Computed values

Q: What does r2SCAN+rVV10 give for InScCuS4 (Imma, No. 74)?
A: The formation enthalpy is -1.07 eV/atom.

Task: estimate the r2SCAN result for ReTi2C3 (P6_3/mmc, No. 194).
Answer: formation enthalpy -0.58 eV/atom

Q: What does r2SCAN give for YSi3O (P-3m1, No. 164)?
A: The formation enthalpy is -1.38 eV/atom.

Task: estimate the r2SCAN result for AuCs2PO4 (C2/m, No. 12).
Answer: formation enthalpy -1.93 eV/atom